near-interface V_As plus O for Al2O3 on As-terminated In0.5Ga0.5As(001), 1.1 Å deep in In0.5Ga0.5As, interface 1, top As-terminated In0.5Ga0.5As(001)/Al2O3 interface by HISS (remark: one site in one model; includes a wider rearrangement of the stack; the same calculation in HSE06 missed its lab check) -> (+1/-1) charge transition level above the VBM of In0.5Ga0.5As 0.41 eV